the reactant complex of the gas-phase protolysis Ti(NH2)Br3 + NH3 → Ti(NH2)2Br2 + HBr, singlet by ωB97X-D3(BJ) → Ti-Br distance (bond that the reaction breaks) 2.39 Å, Ti-Br Mayer bond order (bond that the reaction breaks) 1.05, H-N distance (bond that the reaction breaks) 1.02 Å, H-N Mayer bond order (bond that the reaction breaks) 0.96, Ti-N distance (bond that the reaction forms) 2.30 Å, Ti-N Mayer bond order (bond that the reaction forms) 0.38